Calculations on orthorhombic Nb-W compound NbW3 (Immm, no. 71) (at 4 GPa) with r2SCAN+SOC yield an atomic volume of 16.1 Å³/atom.

Calculations on Sn2Ge5Pb (R3m) with HSE03 yield an atomic volume of 28.3 Å³/atom.